First-principles data

formula	symmetry	case	method	remark	specific surface energy [J/m^2]
CaY2Cu	P4/mmm, tetragonal	(110) surface, d_slab = 7.4 Å	GGA-PBEsol	-	0.84
TiV2Si6	C222, orthorhombic	(001) surface, d_slab = 12.8 Å	r²SCAN+D3(BJ)-ATM	-	2.61
BaMgAgGa	R3m	(11-20) surface, 7.0 Å film	HSE	doubtful: it includes the strain energy of another functional's geometry	0.64
MgYAl4	Immm, orthorhombic	(100) surface, d_slab = 11.2 Å	PET-OMAD-S (machine-learned potential)	-	1.06
SrRhBi	P2_1/m, monoclinic	(010) surface, d_slab = 6.8 Å	HSEsol	doubtful: it includes the strain energy of another functional's geometry	0.99
Al5PAsSb3	Imm2, orthorhombic	(010) surface, d_slab = 8.4 Å	r²SCAN+D3(BJ)+SOC	doubtful: it includes the strain energy of another functional's geometry	0.83
ordered Ta0.5Nb0.5Mo	Cmm2, orthorhombic	(010) surface, d_slab = 11.4 Å	HSE12s+SOC	doubtful: it includes the strain energy of another functional's geometry	2.86
orthorhombic gersdorffite (nickel sulfarsenide)	-	(010) surface, d_slab = 5.6 Å	r²SCAN	-	0.76
Zr3Ti2TaN6	C2/m, monoclinic	(010) surface, d_slab = 9.4 Å	GGA-PBEsol	-	2.64
Sc2Ru3In	Cmmm, orthorhombic	(100) surface, d_slab = 6.6 Å	PET-OMAD-S (machine-learned potential)	-	1.98
SrScAs	P4/nmm, tetragonal	(101) surface, d_slab = 11.6 Å	PET-OMAD-S (machine-learned potential)	-	0.70
Ag2GeS3	P2_1/c, monoclinic	(001) surface, d_slab = 11.7 Å	DFT-LDA	doubtful: it includes the strain energy of another functional's geometry	0.31